Computed values

Task: estimate the DD-r2SCANH with spin-orbit coupling result for Cs2PbBr2Cl4 (No. 139).
Answer: offset of the lowest direct gap above the band gap computed with DD-r²SCANH 0.00 eV

Task: estimate the DD-r2SCANH result for NaH2BCO5 (P-1).
Answer: offset of the lowest direct gap above the band gap computed with DD-r²SCANH 0.00 eV

Q: What does DD-r2SCANH with spin-orbit coupling give for NaSrCuC4 (No. 8)?
A: The offset of the lowest direct gap above the band gap computed with DD-r²SCANH is 0.31 eV.

Task: estimate the DD-r2SCANH with spin-orbit coupling result for CsAlF3 (Fm-3m).
Answer: offset of the lowest direct gap above the band gap computed with DD-r²SCANH 0.26 eV

Q: What does DD-r2SCANH with spin-orbit coupling give for Cs2AgScF6 (No. 225)?
A: The offset of the lowest direct gap above the band gap computed with DD-r²SCANH is 0.22 eV.

Q: What does DD-r2SCANH with spin-orbit coupling give for KTaF6 (P42/mcm)?
A: The offset of the lowest direct gap above the band gap computed with DD-r²SCANH is 0.02 eV.

Task: estimate the DD-r2SCANH with spin-orbit coupling result for elpasolite K2LiInF6.
Answer: offset of the lowest direct gap above the band gap computed with DD-r²SCANH 0.00 eV

Q: What does DD-r2SCANH with spin-orbit coupling give for LaBiO2Te (No. 107)?
A: The offset of the lowest direct gap above the band gap computed with DD-r²SCANH is 0.16 eV.

Task: estimate the DD-r2SCANH with spin-orbit coupling result for Ba3Cu2S2F4 (No. 139).
Answer: offset of the lowest direct gap above the band gap computed with DD-r²SCANH 0.00 eV

Q: What does DD-r2SCANH give for MgBeSiO4 (No. 82)?
A: The offset of the lowest direct gap above the band gap computed with DD-r²SCANH is 0.41 eV.

Q: What does DD-r2SCANH with spin-orbit coupling give for Tl2SnCl6 (No. 225)?
A: The offset of the lowest direct gap above the band gap computed with DD-r²SCANH is 0.26 eV.

Task: estimate the DD-r2SCANH with spin-orbit coupling result for LaLuO3 (Pnma).
Answer: offset of the lowest direct gap above the band gap computed with DD-r²SCANH 0.09 eV

Q: What does DD-r2SCANH with spin-orbit coupling give for CsAsF6 (No. 166)?
A: The offset of the lowest direct gap above the band gap computed with DD-r²SCANH is 0.03 eV.

Task: estimate the DD-r2SCANH with spin-orbit coupling result for Li2MgSiSe4 (No. 82).
Answer: offset of the lowest direct gap above the band gap computed with DD-r²SCANH 0.00 eV

Q: What does DD-r2SCANH with spin-orbit coupling give for rhombohedral Ba2BiTaO6?
A: The offset of the lowest direct gap above the band gap computed with DD-r²SCANH is 0.03 eV.

Q: What does DD-r2SCANH with spin-orbit coupling give for Li5Te2Br (No. 156)?
A: The offset of the lowest direct gap above the band gap computed with DD-r²SCANH is 0.32 eV.

Task: estimate the DD-r2SCANH result for tetragonal MgF2.
Answer: offset of the lowest direct gap above the band gap computed with DD-r²SCANH 0.00 eV

Task: estimate the DD-r2SCANH with spin-orbit coupling result for ullmannite-type IrSbS.
Answer: offset of the lowest direct gap above the band gap computed with DD-r²SCANH 0.14 eV

Task: estimate the DD-r2SCANH with spin-orbit coupling result for LiAlTe2 (I-42d).
Answer: offset of the lowest direct gap above the band gap computed with DD-r²SCANH 0.00 eV

Q: What does DD-r2SCANH with spin-orbit coupling give for RbCuC2 (P4/mmm)?
A: The offset of the lowest direct gap above the band gap computed with DD-r²SCANH is 0.15 eV.

Q: What does DD-r2SCANH with spin-orbit coupling give for LiTaNi2Sb2 (No. 122)?
A: The offset of the lowest direct gap above the band gap computed with DD-r²SCANH is 0.14 eV.

Q: What does DD-r2SCANH with spin-orbit coupling give for CuZn2GaTe4 (I-42m)?
A: The offset of the lowest direct gap above the band gap computed with DD-r²SCANH is 0.02 eV.

Q: What does DD-r2SCANH give for Be(BF4)2 (No. 5)?
A: The offset of the lowest direct gap above the band gap computed with DD-r²SCANH is 0.02 eV.

Q: What does DD-r2SCANH with spin-orbit coupling give for NaLa2(CO3)3F (No. 187)?
A: The offset of the lowest direct gap above the band gap computed with DD-r²SCANH is 0.00 eV.